the reaction HI* + Cl* → HCl* + I* on Mo(110) precovered with 8.9 Cl per nm², 1.12 nm² cell by optB88-vdW//rev-vdW-DF2 (remark: the same calculation in rev-vdW-DF2 missed its lab check on clean surfaces' barriers; the layer rearranges into a higher form than its reference, and a lower one may exist) → reverse activation barrier from the separately adsorbed products 0.82 eV